Simulation summary

r²SCAN gives a (110)-oriented tetragonal Y4TaN5 surface (I4) (15.8 Å film) a vacuum work function of 2.6 eV.

r²SCAN gives the Pb_Cu defect in monoclinic LaCuZr2N4 (P21/m) (1 in 4) (remark: doubtful) a substitutional energy of 4.2 eV.

HISS predicts that the (11-20) surface of SrCaNI (R-3m) (5.8 Å film) has an EA of 2.1 eV.

LDA predicts that a (10-10) film of AuBi (about 12 Å thick, with Sn for the outermost Bi) has a vacuum work function of 4.4 eV.

r2SCAN+D4 gives monoclinic KInP (C2/m) a theoretical maximum gap around the Fermi energy of 0.920 eV and a theoretical electronic gap between occupied and empty levels of 0.920 eV.

MS-PBEl predicts that the neutral Sb_Ga defect (site 6 of 7) in monoclinic Ga7As2Sb5 (Cm) (42-atom cell, from the pure elements) (remark: doubtful: it includes the strain energy of another functional's geometry) has a formation energy of 1.6 eV.

BLYP predicts that a (100)-oriented triclinic LaCoN3 surface (P-1) (4.0 Å film) has a theoretical direct band gap of 0.372 eV.

r2SCAN+rVV10 gives the Ni_V defect in monoclinic TiVCl6 (C2/m) (1 in 4) a cell length a of 6.115 angstrom, a lattice constant b of 10.59 angstrom, a lattice constant c of 5.862 angstrom, a mean dopant-site bond length (CN = 6) of 2.382 angstrom and a change in cell volume per atom of -0.480 %.

GGA-PBEsol gives a (11-20)-oriented rhombohedral HgGa4As4S surface (R3m) (8.0 Å film) a VBM depth below vacuum of 5.2 eV.

LDA predicts that the S_I defect (site 2 of 2) in orthorhombic InSnI3 (Cmcm) (1 in 18) (remark: doubtful: it includes the strain energy of another functional's geometry) has a substitutional energy of 1.2 eV.

MS0 predicts that the neutral V_Te defect (3-fold site) in monoclinic RhAgTe4 (P2/m) (24-atom cell) has a density of states within about 0.4 eV of the Fermi energy of 0.388 states/eV per atom.

HISS predicts that a (110)-oriented monoclinic PtPdTe4 surface (C2/m) (4.0 Å film) has a density of states within about 0.2 eV of the Fermi energy of 0.533 states/eV per atom.

GGA-PBEsol gives SrRhGa3 (I4mm) a heat of formation of -0.5 eV/atom.

PBEsol+D3(BJ) predicts that a (010)-oriented monoclinic LaAuS2 surface (C2/m) (6.9 Å film) has a VBM depth below vacuum of 4.6 eV.

r²SCAN predicts that trigonal SrLa2 (P-3m1) has a density of states within about 0.2 eV of the Fermi energy of 1.371 states/eV per atom and a mean Fermi speed of 2.399 10⁵ m/s.

HISS gives the Mn_Ru defect in monoclinic RuIr2Cu2Al4 (C2) (1 in 4) a density of states within about 0.4 eV of the Fermi energy of 0.363 states/eV per atom, a spin polarization near the Fermi level of -5.70 %, a total spin moment ms of the cell of 6.862 Bohr magnetons and a max. atomic spin moment ms of 3.834 Bohr magnetons.

r2SCAN+rVV10 gives hexagonal Ca6NiAs2 (P-62m) a density of states within about 0.2 eV of the Fermi energy of 0.563 states/eV per atom.

HSE gives a (100)-oriented tetragonal LaAg2Al2 surface (I4/mmm) (6.7 Å film) (remark: doubtful: it includes the strain energy of another functional's geometry) an E_surf of 1.2 J m-2.

GGA-PBEsol predicts that the In_Cd defect (site 2 of 2) in monoclinic CdZnO2 (P2) (1 in 6) has a substitutional energy of -0.8 eV.

HSE predicts that the neutral N_i defect in orthorhombic CaW2B6 (Immm) (27-atom cell, from the pure elements) (remark: doubtful: it includes the strain energy of another functional's geometry) has a formation energy of 1.4 eV.

OFR2 gives a (110)-oriented tetragonal Ta3TiVC5 surface (I4mm) (8.7 Å film) a density of states within about 0.2 eV of the Fermi energy of 0.391 states/eV per atom.

r2SCAN+rVV10 predicts that monoclinic Ba2MnB2O6 (C2/m) (remark: not the ground state; doubtful: it includes the strain energy of another functional's geometry) has a heat of formation of -2.9 eV/atom.

HSEsol predicts that the (11-20) surface of MgZnGa (P-6m2) (6.5 Å film) has a vacuum work function of 4.2 eV.

r²SCAN predicts that orthorhombic Ni2CuAgSn2 (Amm2) has a density of states within about 0.4 eV of the Fermi energy of 0.487 states/eV per atom.